Relaxed structures from a DFT study of interstitial O near the interface of Al2O3 on GaN(0001)

They can include metastable forms and reference structures, such as a clean host or a free molecule. Learned potentials proposed many of the starting structures, and made any amorphous part.

A periodic cell (Al52Ga75H4N75O80, charge +2, net moment 2 μB), relaxed in HSE06:
286
Lattice="11.4785 0 0 -0.4415 11.47 0 -0.3313 -0.3754 23.6772" pbc="T T T"
N 7.838 5.5 0.034
N 0.783 10.092 0.029
N 8.72 2.455 0.097
N 2.514 4.007 0.071
N 10.937 4.789 0.121
N 6.95 8.558 0.147
N 6.524 0.173 0.223
N 0.326 1.684 0.171
N 4.736 6.269 0.151
N 3.893 9.37 0.173
N 1.67 7.066 0.253
N 10.028 7.84 0.281
N 9.144 10.892 0.274
Ga 7.338 3.738 0.643
Ga 5.146 1.484 0.651
Ga 2.149 2.188 0.664
Ga 10.458 2.995 0.715
Ga 4.307 4.473 0.716
Ga 6.536 6.757 0.749
Ga 2.535 10.629 0.722
Ga 8.284 0.728 0.828
Ga 1.216 5.245 0.765
Ga 9.547 6.019 0.755
Ga 3.477 7.581 0.785
Ga 0.324 8.368 0.804
Ga 5.655 9.831 0.807
Ga 10.954 11.336 0.778
Ga 8.668 9.091 0.865
N 2.1 2.192 2.647
N 5.171 1.443 2.653
N 10.483 2.955 2.692
N 7.383 3.73 2.659
N 4.304 4.496 2.69
N 9.58 6.032 2.731
N 6.511 6.793 2.72
N 3.433 7.571 2.732
N 0.334 8.345 2.747
N 2.529 10.623 2.699
N 10.943 11.379 2.731
N 8.274 0.689 2.763
N 1.21 5.265 2.76
N 8.712 9.095 2.798
N 5.638 9.857 2.751
Ga 10.887 4.742 3.193
Ga 6.493 0.186 3.344
Ga 3.424 0.932 3.323
Ga 0.349 1.695 3.327
Ga 8.7 2.478 3.332
Ga 5.629 3.212 3.306
Ga 2.565 3.95 3.286
Ga 7.807 5.5 3.324
Ga 4.747 6.278 3.333
Ga 1.67 7.089 3.323
Ga 3.862 9.365 3.35
Ga 10.047 7.817 3.359
Ga 6.944 8.573 3.384
Ga 0.786 10.122 3.384
Ga 9.168 10.887 3.376
O 10.853 4.726 5.215
N 6.505 0.183 5.299
N 3.409 0.941 5.296
N 0.344 1.712 5.303
N 8.722 2.471 5.298
N 5.627 3.223 5.277
N 2.533 3.968 5.267
N 7.825 5.51 5.287
N 4.736 6.289 5.3
N 1.648 7.06 5.292
N 10.068 7.795 5.327
N 6.964 8.586 5.334
N 3.856 9.357 5.309
N 0.776 10.105 5.34
N 9.184 10.883 5.333
Ga 1.208 5.259 5.624
Ga 8.269 0.665 5.941
Ga 5.177 1.444 5.936
Ga 7.386 3.732 5.933
Ga 4.315 4.501 5.911
Ga 6.503 6.804 5.934
Ga 3.43 7.576 5.94
Ga 5.63 9.871 5.94
Ga 11.387 -0.088 5.982
Ga 2.103 2.201 5.973
Ga 10.46 2.869 5.973
Ga 9.514 6.083 5.96
Ga 0.341 8.327 5.987
Ga 8.737 9.1 5.962
Ga 2.541 10.63 5.963
N 0.713 5.126 7.509
N -0.071 -0.074 7.939
N 8.286 0.646 7.893
N 5.176 1.449 7.887
N 2.104 2.217 7.942
N 10.47 2.902 7.91
N 7.437 3.737 7.882
N 4.382 4.506 7.859
N 9.528 6.041 7.889
N 6.52 6.831 7.878
N 3.471 7.627 7.893
N 0.357 8.316 7.947
N 8.781 9.087 7.912
N 5.655 9.892 7.886
N 2.534 10.629 7.916
N 1.662 5.395 8.291
Ga 8.696 2.402 8.543
Ga 5.687 3.216 8.5
Ga 4.77 6.314 8.504
Ga 6.988 8.625 8.512
Ga 3.909 9.411 8.542
Ga 6.514 0.197 8.55
Ga 3.433 0.911 8.59
Ga 10.598 4.663 8.627
Ga 7.77 5.54 8.563
Ga 10.069 7.793 8.602
Ga 0.784 10.12 8.621
Ga 9.199 10.877 8.576
Ga 0.356 1.677 8.653
Ga 2.811 3.826 8.686
Ga 1.787 7.324 8.727
N 5.652 3.263 10.418
N 4.791 6.327 10.423
N 7.002 8.674 10.44
N 6.502 0.255 10.491
N 3.407 0.931 10.538
N 8.755 2.458 10.467
N 10.881 4.745 10.522
N 7.821 5.537 10.515
N 10.085 7.754 10.544
N 3.87 9.39 10.479
N 9.231 10.89 10.517
N 0.362 1.649 10.634
N 2.65 3.96 10.585
N 1.723 7.079 10.637
N 0.811 10.029 10.579
Ga 1.246 5.229 10.99
Ga 7.407 3.72 11.062
Ga 4.43 4.566 11.125
Ga 6.528 6.885 11.086
Ga 3.535 7.613 11.136
Ga 8.781 9.117 11.102
Ga 5.651 9.934 11.073
Ga 8.291 0.672 11.174
Ga 5.167 1.527 11.163
Ga 10.481 2.921 11.171
Ga 2.551 10.62 11.222
Ga 2.142 2.198 11.269
Ga 9.533 6.037 11.298
Ga 0.334 8.267 11.312
Ga -0.504 11.277 11.31
H 8.337 0.63 12.71
O 1.056 5.047 12.812
O 6.616 7.407 12.839
O 4.81 1.957 12.913
O 7.322 3.368 12.869
O 4.809 4.796 12.946
O 3.923 7.522 12.913
O 9.099 8.971 12.921
O 5.348 10.004 12.879
O 1.824 2.47 13.08
O 10.383 3.019 13.078
O 9.048 6.138 13.135
O -0.231 10.721 13.095
O 2.567 10.845 13.097
O 0.229 7.867 13.187
Al 8.17 7.688 13.686
Al 5.604 3.3 13.76
Al 0.487 3.617 13.81
Al 5.331 8.398 13.831
Al 8.71 2.907 13.904
Al 4.058 6.083 13.941
Al 0.84 6.383 13.949
Al 4.175 10.892 13.944
Al 10.582 9.225 14.094
Al 1.137 11.157 14.331
Al 2.808 2.417 14.58
O 8.651 1.329 14.746
O 2.442 6.19 14.744
O -0.287 5.227 14.821
Al 9.339 5.741 14.931
O 6.982 8.633 14.859
O 5.52 0.495 15.001
O 4.117 3.588 15.002
O 4.275 9.432 14.98
O 5.104 6.877 15.077
O 9.636 7.629 15.102
O 0.411 0.798 15.189
O 3.025 0.753 15.228
O 6.667 2.982 15.219
O 8.976 4.026 15.189
O 0.704 9.637 15.238
O 9.447 10.258 15.221
Al 10.14 0.515 15.382
O 1.332 3.169 15.38
Al 7.02 1.173 15.59
O 7.536 5.953 15.667
Al 7.97 9.651 15.951
Al 6.517 7.335 16.143
Al 7.46 4.231 16.295
Al 4.495 0.846 16.5
Al 2.431 6.499 16.497
Al -0.146 5.073 16.629
O 7.252 11.104 16.553
Al 0.607 1.99 16.656
Al 4.34 3.962 16.734
Al 4.077 9.165 16.668
O 10.316 1.468 16.846
O 0.748 6.525 16.847
O 2.594 8.223 16.833
Al 0.972 9.082 16.887
O 9.742 5.826 16.958
Al 9.615 7.607 17.031
O 7.972 8.283 17.088
O 6.14 1.442 17.198
O 3.799 2.369 17.277
O 5.915 4.525 17.367
O 3.219 5.216 17.412
O 5.331 8.065 17.36
O 10.762 8.898 17.435
O -0.005 3.578 17.527
O 3.971 10.761 17.46
O 8.497 3.833 17.777
Al 9.537 2.465 18.038
Al 7.132 0.37 18.074
O 1.502 1.416 18.139
O 1.541 9.852 18.469
Al 9.054 5.362 18.702
O 8.48 1.187 18.758
Al 3.263 2.32 18.958
O 9.688 7.209 18.998
Al 5.059 7.687 19.071
Al 10.27 9.324 19.109
Al 1.523 -0.021 19.204
Al 5.875 4.643 19.194
O 5.898 10.797 19.247
O -0.64 11.035 19.3
Al 0.294 3.471 19.392
O 2.119 3.685 19.371
Al 2.912 5.327 19.37
O 4.632 6.02 19.426
O 1.65 6.649 19.444
O 3.732 8.819 19.43
O 8.679 10.125 19.373
Al 4.082 10.658 19.356
O 10.541 2.205 19.506
O 10.686 4.957 19.486
O 3.379 0.606 19.601
Al 1.927 8.451 19.646
Al 9.849 0.507 19.678
O 4.782 3.282 19.662
O 7.519 5.208 19.704
Al -0.211 6.672 19.82
O 6.485 8.104 19.944
Al 7.103 9.694 19.866
O 0.095 8.51 20.081
O 1.568 -0.281 21.132
O 6.712 2.098 21.337
O 0.519 3.618 21.321
O 3.024 5.148 21.301
O 3.967 10.628 21.319
O 9.307 0.636 21.411
Al 5.219 2.946 21.528
O 5.789 4.772 21.526
O 2.022 8.649 21.467
O 3.393 2.288 21.552
O 8.942 3.862 21.588
Al 7.583 5.133 21.629
O 10.775 6.331 21.566
O 7.229 9.761 21.638
Al 3.153 0.458 21.655
O 8.006 6.92 21.728
O 4.818 7.648 21.742
O 10.018 9.269 21.747
Al 2.223 3.647 21.84
Al 0.463 9.594 21.75
Al 8.326 2.136 21.88
Al 10.589 4.529 21.887
Al 6.618 8.073 21.878
Al 4.466 5.902 21.957
Al 3.65 9.009 21.987
Al 9.611 7.536 22.126
Al 8.753 10.481 22.127
H -0.026 1.278 22.829
H 6.227 -0.235 22.881
H 1.332 6.714 22.911
N 3.082 0.511 23.64
N 5.247 2.864 23.644

A periodic cell (Al52Ga75H4N75O80, charge +2, net moment 2 μB), relaxed in HSE06:
286
Lattice="11.4785 0 0 -0.4415 11.47 0 -0.3313 -0.3754 23.6772" pbc="T T T"
N 7.842 5.51 0.032
N 0.783 10.089 0.029
N 8.722 2.462 0.107
N 2.513 4.011 0.06
N 10.937 4.793 0.125
N 6.951 8.561 0.146
N 6.516 0.173 0.207
N 0.323 1.692 0.189
N 4.734 6.273 0.161
N 1.671 7.071 0.247
N 3.89 9.369 0.176
N 10.032 7.841 0.287
N 9.146 10.889 0.261
Ga 5.144 1.488 0.645
Ga 7.325 3.75 0.627
Ga 2.154 2.201 0.666
Ga 10.458 3.009 0.732
Ga 4.295 4.478 0.725
Ga 2.533 10.631 0.721
Ga 8.277 0.718 0.799
Ga 1.222 5.252 0.758
Ga 9.551 6.02 0.764
Ga 6.537 6.761 0.752
Ga 3.471 7.582 0.798
Ga 0.33 8.365 0.816
Ga 5.652 9.831 0.803
Ga 10.953 11.333 0.766
Ga 8.669 9.092 0.864
N 5.17 1.447 2.646
N 2.11 2.212 2.649
N 7.354 3.753 2.632
N 8.264 0.673 2.73
N 10.48 2.975 2.736
N 4.281 4.503 2.7
N 1.219 5.274 2.732
N 9.591 6.031 2.745
N 6.516 6.796 2.723
N 3.423 7.569 2.745
N 5.632 9.854 2.746
N 2.526 10.629 2.696
N 10.942 11.372 2.717
N 0.341 8.338 2.762
N 8.713 9.098 2.798
Ga 10.93 4.778 3.218
Ga 6.484 0.181 3.333
Ga 3.424 0.937 3.319
Ga 0.371 1.679 3.289
Ga 8.643 2.474 3.253
Ga 5.607 3.222 3.298
Ga 2.537 3.978 3.334
Ga 7.815 5.505 3.327
Ga 4.748 6.282 3.335
Ga 3.855 9.364 3.348
Ga 1.665 7.062 3.369
Ga 10.048 7.823 3.368
Ga 6.943 8.576 3.383
Ga 0.788 10.119 3.385
Ga 9.168 10.892 3.367
N 8.632 2.46 5.198
N 6.493 0.175 5.288
N 3.407 0.942 5.289
N 0.353 1.705 5.271
N 5.605 3.23 5.268
N 2.504 3.989 5.311
O 10.931 4.757 5.297
N 7.854 5.513 5.296
N 4.751 6.293 5.299
N 1.644 7.046 5.328
N 10.064 7.802 5.332
N 6.965 8.591 5.333
N 3.851 9.36 5.306
N 0.772 10.119 5.341
N 9.186 10.898 5.33
Ga 10.411 2.891 5.61
Ga 8.254 0.665 5.918
Ga 5.174 1.447 5.925
Ga 7.356 3.744 5.913
Ga 4.3 4.509 5.912
Ga 6.518 6.805 5.936
Ga 3.435 7.58 5.937
Ga 5.621 9.865 5.936
Ga 11.387 -0.073 5.989
Ga 2.107 2.202 5.975
Ga 1.294 5.296 6.006
Ga 9.549 6.079 5.981
Ga 0.342 8.338 5.984
Ga 8.736 9.109 5.957
Ga 2.54 10.634 5.966
N 10.078 2.881 7.519
N 8.259 0.629 7.879
N 5.202 1.451 7.875
N 2.173 2.192 7.937
N 7.338 3.771 7.864
N 4.287 4.533 7.856
N 9.625 6.025 7.912
N 6.559 6.817 7.88
N 3.449 7.588 7.885
N 0.353 8.317 7.937
N 8.773 9.114 7.908
N 5.629 9.865 7.883
N 2.54 10.631 7.919
N -0.056 -0.073 7.957
N 1.258 5.317 7.95
N 11.01 3.101 8.331
Ga 6.491 0.162 8.544
Ga 5.578 3.252 8.496
Ga 4.782 6.311 8.486
Ga 6.985 8.622 8.508
Ga 3.874 9.367 8.54
Ga 3.487 0.914 8.589
Ga 8.46 2.393 8.551
Ga 2.579 3.986 8.571
Ga 7.838 5.53 8.568
Ga 1.725 7.111 8.591
Ga 10.063 7.839 8.594
Ga 0.81 10.069 8.626
Ga 9.202 10.898 8.586
Ga 11.012 5.03 8.749
Ga 0.601 1.508 8.804
N 8.765 2.479 10.427
N 5.649 3.268 10.412
N 4.801 6.329 10.405
N 7.006 8.68 10.434
N 6.516 0.253 10.485
N 3.426 0.932 10.54
N 2.615 3.982 10.522
N 7.838 5.548 10.517
N 10.083 7.77 10.537
N 3.87 9.388 10.475
N 9.24 10.902 10.526
N 10.909 4.812 10.645
N 1.722 7.046 10.562
N 0.819 10.024 10.585
N 0.404 1.617 10.721
Ga 10.505 2.946 11.135
Ga 7.404 3.742 11.059
Ga 4.405 4.569 11.084
Ga 1.285 5.245 11.081
Ga 6.527 6.888 11.074
Ga 3.519 7.603 11.095
Ga 8.781 9.125 11.103
Ga 5.649 9.93 11.068
Ga 8.304 0.685 11.166
Ga 5.185 1.527 11.16
Ga 2.558 10.62 11.225
Ga 2.191 2.223 11.288
Ga 9.533 6.062 11.332
Ga 0.355 8.244 11.278
Ga -0.495 11.253 11.351
H 8.355 0.695 12.7
O 6.605 7.417 12.826
O 4.837 1.94 12.911
O 7.331 3.378 12.861
O 4.779 4.783 12.922
O 1.145 5.048 12.885
O 3.903 7.512 12.886
O 9.094 8.973 12.921
O 5.342 10.006 12.874
O 1.855 2.487 13.093
O 10.396 3.028 13.06
O -0.23 10.702 13.119
O 2.565 10.852 13.1
O 9.026 6.154 13.153
O 0.237 7.85 13.169
Al 5.601 3.304 13.749
Al 8.151 7.698 13.684
Al 0.498 3.619 13.819
Al 5.312 8.393 13.816
Al 8.724 2.913 13.892
Al 4.046 6.081 13.926
Al 4.176 10.898 13.942
Al 0.855 6.397 13.986
Al 10.58 9.208 14.101
Al 1.141 11.147 14.342
Al 2.807 2.421 14.605
O 8.657 1.336 14.742
O -0.29 5.235 14.826
O 2.457 6.217 14.776
Al 9.336 5.751 14.937
O 6.978 8.638 14.855
O 5.525 0.488 15.007
O 4.12 3.591 15.004
O 4.262 9.429 14.973
O 5.109 6.877 15.051
O 9.65 7.641 15.107
O 0.415 0.794 15.195
O 3.029 0.752 15.237
O 6.665 2.987 15.211
O 8.977 4.031 15.182
O 0.711 9.624 15.245
O 9.446 10.259 15.223
Al 10.141 0.514 15.384
O 1.327 3.167 15.394
Al 7.022 1.181 15.585
O 7.536 5.958 15.667
Al 7.967 9.655 15.95
Al 6.511 7.337 16.133
Al 7.46 4.233 16.289
Al 4.5 0.846 16.503
Al 2.434 6.503 16.522
Al -0.151 5.076 16.634
O 7.255 11.111 16.552
Al 0.604 1.988 16.665
Al 4.343 3.963 16.737
Al 4.074 9.168 16.663
O 10.314 1.466 16.848
O 0.746 6.526 16.854
O 2.595 8.226 16.856
Al 0.973 9.084 16.898
O 9.738 5.834 16.959
Al 9.615 7.617 17.035
O 7.969 8.288 17.086
O 6.143 1.451 17.196
O 3.799 2.37 17.279
O 5.917 4.528 17.365
O 3.22 5.212 17.423
O 5.326 8.061 17.351
O 10.762 8.906 17.444
O -0.014 3.578 17.531
O 3.975 10.761 17.46
O 8.497 3.837 17.773
Al 9.538 2.47 18.038
Al 7.134 0.377 18.073
O 1.5 1.418 18.146
O 1.543 9.858 18.476
Al 9.053 5.367 18.701
O 8.479 1.193 18.76
Al 3.264 2.321 18.962
O 9.688 7.216 19.001
Al 5.061 7.688 19.065
Al 10.27 9.325 19.118
Al 1.523 -0.019 19.211
Al 5.877 4.647 19.191
O 5.898 10.802 19.245
O -0.641 11.038 19.308
Al 0.292 3.474 19.395
O 2.118 3.685 19.379
Al 2.918 5.327 19.376
O 4.637 6.022 19.424
O 1.655 6.649 19.445
O 3.736 8.82 19.432
O 8.678 10.13 19.38
Al 4.082 10.658 19.356
O 10.54 2.209 19.509
O 10.686 4.962 19.483
O 3.381 0.606 19.601
Al 1.932 8.451 19.647
Al 9.849 0.512 19.68
O 4.785 3.287 19.662
O 7.521 5.211 19.704
Al -0.21 6.674 19.821
O 6.485 8.105 19.94
Al 7.101 9.696 19.863
O 0.1 8.51 20.082
O 1.569 -0.281 21.136
O 6.714 2.104 21.348
O 0.516 3.622 21.322
O 3.03 5.151 21.302
O 3.968 10.629 21.322
O 9.307 0.641 21.413
O 3.392 2.288 21.546
Al 5.217 2.951 21.53
O 5.79 4.778 21.53
O 2.026 8.648 21.468
O 8.943 3.866 21.59
Al 7.585 5.139 21.628
O 10.776 6.331 21.568
O 7.225 9.763 21.635
Al 3.154 0.459 21.655
O 8.009 6.926 21.726
O 4.821 7.649 21.746
O 10.02 9.266 21.741
Al 2.224 3.648 21.833
Al 0.466 9.591 21.75
Al 8.33 2.142 21.884
Al 10.589 4.531 21.893
Al 6.619 8.075 21.877
Al 4.467 5.905 21.968
Al 3.652 9.009 21.99
Al 9.615 7.536 22.132
Al 8.754 10.478 22.114
H -0.035 1.301 22.846
H 6.207 -0.24 22.865
H 1.337 6.731 22.905
N 3.078 0.515 23.64
N 5.236 2.871 23.64

A periodic cell (Al52Ga75H4N75O80, charge +1, net moment 1 μB), relaxed in HSE06:
286
Lattice="11.4785 0 0 -0.4415 11.47 0 -0.3313 -0.3754 23.6772" pbc="T T T"
N 7.843 5.5 0.034
N 0.784 10.091 0.032
N 8.725 2.454 0.1
N 2.516 4.006 0.074
N 10.94 4.787 0.116
N 6.952 8.557 0.146
N 6.526 0.172 0.225
N 0.327 1.684 0.18
N 4.737 6.269 0.153
N 3.894 9.368 0.176
N 1.672 7.064 0.251
N 10.032 7.837 0.284
N 9.146 10.89 0.276
Ga 7.34 3.737 0.648
Ga 5.147 1.484 0.656
Ga 2.15 2.191 0.678
Ga 10.461 2.999 0.729
Ga 4.306 4.473 0.726
Ga 2.535 10.629 0.728
Ga 8.286 0.727 0.833
Ga 1.216 5.245 0.773
Ga 9.554 6.013 0.766
Ga 6.539 6.755 0.752
Ga 3.475 7.578 0.794
Ga 0.329 8.364 0.814
Ga 5.656 9.829 0.812
Ga 10.956 11.336 0.786
Ga 8.671 9.088 0.871
N 5.171 1.442 2.653
N 2.102 2.198 2.656
N 10.486 2.96 2.701
N 7.382 3.729 2.657
N 4.301 4.495 2.695
N 9.586 6.026 2.738
N 6.513 6.793 2.719
N 3.429 7.568 2.736
N 2.529 10.624 2.701
N 10.945 11.378 2.735
N 8.276 0.688 2.764
N 1.209 5.264 2.75
N 0.339 8.339 2.754
N 8.714 9.093 2.8
N 5.638 9.855 2.752
Ga 10.9 4.744 3.236
Ga 6.493 0.185 3.35
Ga 3.423 0.935 3.333
Ga 0.351 1.695 3.339
Ga 8.701 2.479 3.339
Ga 5.628 3.213 3.312
Ga 2.556 3.963 3.314
Ga 7.809 5.498 3.33
Ga 4.748 6.278 3.339
Ga 1.668 7.07 3.351
Ga 10.05 7.814 3.37
Ga 6.946 8.571 3.391
Ga 3.861 9.363 3.356
Ga 0.788 10.117 3.394
Ga 9.17 10.886 3.384
O 10.853 4.727 5.236
N 6.504 0.181 5.3
N 3.408 0.942 5.299
N 0.346 1.712 5.308
N 8.72 2.469 5.299
N 5.63 3.22 5.276
N 2.534 3.977 5.281
N 7.821 5.509 5.287
N 4.738 6.291 5.298
N 1.651 7.048 5.307
N 10.069 7.795 5.33
N 6.965 8.586 5.336
N 3.856 9.359 5.31
N 0.777 10.101 5.345
N 9.185 10.883 5.336
Ga 1.223 5.258 5.787
Ga 8.269 0.665 5.947
Ga 5.176 1.445 5.943
Ga 7.386 3.731 5.941
Ga 4.319 4.501 5.918
Ga 6.501 6.803 5.943
Ga 3.429 7.577 5.948
Ga 5.628 9.869 5.947
Ga 11.39 -0.087 5.991
Ga 2.104 2.21 5.987
Ga 10.46 2.871 5.985
Ga 9.511 6.082 5.971
Ga 0.346 8.318 6.002
Ga 8.739 9.098 5.97
Ga 2.54 10.632 5.972
N 0.666 5.119 7.593
N -0.068 -0.078 7.944
N 8.277 0.639 7.894
N 5.173 1.447 7.89
N 2.107 2.231 7.947
N 10.447 2.877 7.911
N 7.431 3.733 7.885
N 4.396 4.506 7.853
N 9.481 6.056 7.888
N 6.503 6.835 7.881
N 3.468 7.632 7.89
N 8.778 9.09 7.916
N 5.649 9.89 7.889
N 2.532 10.634 7.921
N 0.361 8.305 7.955
Ga 8.688 2.396 8.549
Ga 5.679 3.217 8.506
Ga 4.753 6.313 8.505
Ga 6.984 8.623 8.514
Ga 3.899 9.405 8.546
Ga 6.508 0.194 8.552
Ga 3.423 0.925 8.595
Ga 0.356 1.686 8.65
Ga 10.592 4.672 8.594
N 1.566 5.353 8.564
Ga 7.752 5.541 8.568
Ga 10.068 7.785 8.6
Ga 0.785 10.106 8.624
Ga 9.199 10.879 8.577
Ga 2.789 3.885 8.678
Ga 1.787 7.256 8.724
N 5.658 3.259 10.423
N 4.782 6.328 10.427
N 7 8.673 10.442
N 6.499 0.252 10.491
N 3.408 0.926 10.543
N 8.741 2.444 10.473
N 10.816 4.736 10.51
N 7.8 5.539 10.52
N 10.081 7.755 10.544
N 3.873 9.395 10.484
N 9.228 10.891 10.519
N 0.361 1.658 10.635
N 2.684 3.937 10.605
N 0.805 10.042 10.581
N 1.731 7.117 10.663
Ga 1.227 5.226 10.826
Ga 7.407 3.718 11.063
Ga 4.427 4.561 11.128
Ga 6.515 6.885 11.086
Ga 3.525 7.618 11.14
Ga 8.783 9.115 11.097
Ga 5.65 9.934 11.069
Ga 8.285 0.667 11.176
Ga 5.165 1.527 11.159
Ga 10.47 2.929 11.155
Ga 2.549 10.621 11.219
Ga -0.063 -0.18 11.304
Ga 2.148 2.208 11.265
Ga 9.525 6.028 11.283
Ga 0.336 8.273 11.302
H 8.324 0.614 12.713
O 1.03 5.038 12.73
O 6.613 7.41 12.841
O 4.832 1.939 12.919
O 7.329 3.369 12.877
O 3.933 7.526 12.919
O 9.094 8.978 12.921
O 5.357 10.007 12.881
O 4.824 4.794 12.954
O 1.825 2.458 13.088
O 10.383 3.006 13.073
O 9.038 6.143 13.131
O -0.234 10.731 13.095
O 2.571 10.852 13.102
O 0.221 7.879 13.187
Al 8.169 7.691 13.678
Al 5.609 3.296 13.756
Al 0.493 3.627 13.766
Al 5.33 8.398 13.827
Al 8.723 2.904 13.895
Al 4.06 6.082 13.934
Al 0.843 6.364 13.871
Al 4.184 10.894 13.934
Al 10.585 9.226 14.081
Al 1.137 11.168 14.322
Al 2.793 2.428 14.592
O 2.429 6.179 14.718
O 8.648 1.331 14.752
O -0.285 5.242 14.793
Al 9.341 5.741 14.914
O 6.98 8.629 14.864
O 5.516 0.489 15.011
O 4.112 3.586 15.004
O 4.275 9.434 14.978
O 5.094 6.872 15.087
O 9.63 7.628 15.101
O 0.407 0.806 15.182
O 3.014 0.768 15.245
O 6.658 2.982 15.231
O 8.98 4.024 15.185
O 0.708 9.654 15.239
O 9.448 10.254 15.222
Al 10.138 0.51 15.375
O 1.309 3.188 15.378
Al 7.016 1.174 15.592
O 7.535 5.948 15.671
Al 7.972 9.645 15.951
Al 6.515 7.33 16.141
Al 7.466 4.229 16.294
Al 4.489 0.844 16.5
Al 2.423 6.485 16.475
Al 0.6 1.982 16.648
Al -0.144 5.045 16.598
O 7.253 11.098 16.554
Al 4.35 3.962 16.731
Al 4.071 9.158 16.661
O 2.584 8.214 16.821
O 10.314 1.439 16.852
O 0.76 6.47 16.886
Al 0.979 9.099 16.882
O 9.749 5.816 16.951
Al 9.621 7.597 17.018
O 7.977 8.279 17.092
O 6.138 1.435 17.203
O 3.806 2.372 17.284
O 5.922 4.522 17.373
O 3.234 5.221 17.404
O 5.331 8.067 17.361
O 10.773 8.885 17.431
O -0.04 3.556 17.525
O 3.966 10.754 17.459
O 8.501 3.824 17.776
Al 9.554 2.464 18.034
Al 7.138 0.368 18.074
O 1.498 1.412 18.132
O 1.546 9.854 18.47
Al 9.063 5.356 18.694
O 8.483 1.187 18.76
Al 3.274 2.324 18.964
O 9.694 7.203 18.994
Al 5.059 7.685 19.069
Al 10.271 9.313 19.102
Al 1.523 -0.02 19.202
Al 5.881 4.642 19.196
O 5.899 10.793 19.246
O -0.639 11.026 19.298
Al 0.297 3.465 19.389
O 2.119 3.687 19.354
Al 2.915 5.328 19.36
O 4.636 6.018 19.427
O 3.731 8.816 19.429
O 8.68 10.118 19.369
Al 4.08 10.655 19.351
O 10.548 2.196 19.513
O 10.688 4.949 19.491
O 1.658 6.648 19.458
O 3.38 0.606 19.599
Al 1.926 8.449 19.648
Al 9.851 0.502 19.676
O 4.789 3.281 19.669
O 7.527 5.206 19.704
Al -0.206 6.666 19.814
O 6.484 8.101 19.945
Al 7.105 9.69 19.864
O 0.096 8.507 20.079
O 1.566 -0.28 21.132
O 6.716 2.096 21.343
O 0.527 3.616 21.319
O 3.031 5.14 21.298
O 3.965 10.627 21.318
O 9.308 0.631 21.411
O 3.392 2.286 21.549
Al 5.223 2.946 21.536
O 5.795 4.774 21.527
O 2.022 8.653 21.468
O 8.946 3.858 21.588
Al 7.589 5.132 21.632
O 10.778 6.329 21.563
O 7.232 9.759 21.636
Al 3.152 0.457 21.659
O 8.01 6.921 21.727
O 4.818 7.647 21.743
O 10.02 9.266 21.748
Al 0.463 9.595 21.754
Al 8.331 2.134 21.885
Al 2.227 3.646 21.85
Al 10.594 4.526 21.885
Al 6.62 8.071 21.881
Al 4.468 5.9 21.961
Al 3.65 9.008 21.992
Al 9.617 7.532 22.131
Al 8.755 10.477 22.13
H -0.023 1.281 22.838
H 6.229 -0.235 22.882
H 1.333 6.715 22.91
N 3.081 0.512 23.642
N 5.247 2.865 23.644
